Simulation summary

monoclinic zirconium oxide in P21/c, complex formed by a substitutional Ge impurity at the Zr site and a substitutional Mg impurity at the Zr site (GeZr–MgZr), in the q = -2 charge state
functional: r²SCAN
remark: such values missed their lab check, which had only other elements
Zr 3d initial-state CLS (binding-energy scale, perfect-crystal reference) of one atom at a distance of 2.8 Å from the defect centre: -0.61 eV